{"formula": "hexagonal SnPtHo", "sg": "P-62m", "xc": "DFT (PBE)", "density [g/cm³]": 12.18, "energy above competing phases [meV/atom]": -127, "states at Fermi level [per eV per atom]": 0.33}
{"formula": "As2TeSe2", "sg": "Cmc21", "xc": "r2SCAN+rVV10", "magnetic moment [μB/atom]": 0.0}